DFT results

1. KTaSi2O7 [P4bm]: r2SCAN density 4.18 g/cm³, energy above competing phases -2 meV/atom, cohesive energy 6.47 eV/atom
2. Cd2GaF7 [Pnma]: r2SCAN electronic permittivity by r2SCAN 2.42
3. GaAl2As3 [P3m1]: r2SCAN bulk modulus 75 GPa
4. TlBa2NbO6 [R-3m]: G0W0 with spin-orbit coupling theoretical band gap 4.20 eV
5. Cu3GaTiSe4 [P-43m]: HSE06 theoretical least direct gap 2.31 eV, density 4.88 g/cm³, energy above competing phases 120 meV/atom
6. KAsP2O7 [P-1]: r2SCAN energy of formation -2.12 eV/atom
7. Bi4As4O11S [P1]: r²SCAN, of the electrons alone, at long wavelengths birefringence 0.151, refractive index 2.316
8. CaO (calcium oxide) [P6_3/mmc], temperature: 300, grain: 20: Boltzmann equation in PET-MAD, on a structure that the potential relaxed and DFT didn't mean lattice thermal conductivity in grains of 20 nm at 300 K by the Boltzmann equation in a learned potential 11.33 W/(m K)
9. InMoO3 [R3c], temperature: 300: HSE06 share of the heat-carrying phonons' scattering that is by four-phonon collisions at 300 K by the Boltzmann equation in HSE06 3.6 %, free path beyond which half of the heat is carried at 300 K by the Boltzmann equation in HSE06 117.1 nm
10. Zr7NbW [R3], spin-orbit: if heavy: Eliashberg theory (on r²SCAN's linear response, with PBEsol's spin-orbit correction) coherence length without defects 45 nm, spread of the superconducting gap over the Fermi surface in r2SCAN, with any correction for spin-orbit coupling 20 %, product of λ and the phonons' mean square energy in r2SCAN, with any correction for spin-orbit coupling 152 meV²
11. YTh3C2As2 [R3m]: the Boltzmann equation for a metal (r²SCAN, scaled by Ziman's formula, with PBEsol's spin-orbit correction) phonon-limited resistivity at 77 K by Ziman's formula in r2SCAN, with any correction for spin-orbit coupling 15.34 μΩ cm
12. Cs2Cu2TiSe4 [P4_2/mcm]: r²SCAN+rVV10 theoretical least direct gap 1.82 eV